DFT results

Compound	Space group	System	Theory	Magnetic moment of Rh (in the lowest state) [μB]	Relaxation volume (in the lowest state) [Å³]	Shortest Rh-Al distance (in the lowest state) [Å]	Shortest Rh-Ta distance (in the lowest state) [Å]
Ta2AlC	P63/mmc	Rh diffusing interstitially	r2SCAN meta-GGA	0	13.1	2.25	2.84